| Compound | Case | Theory | Remark | Average Born effective charge of Ti along the a axis [e] | Mean Born effective charge Z*bb of Ti [e] | Site-averaged BEC of Ti along c [e] | Average Born effective charge of Zr along the a axis [e] | Mean Born effective charge Z*bb of Zr [e] | Site-averaged BEC of Zr along c [e] |
|---|---|---|---|---|---|---|---|---|---|
| a (001) superlattice of anatase TiO2 and ZrO2 | 2 and 1 cation planes in turn, stress-free, space group C2/c, the ideal anatase cell's axes a ≤ b | PBEsol on r²SCAN+rVV10 geometries | not checked against measurements | 6.12 | 6.12 | 5.25 | 5.35 | 5.35 | 5.64 |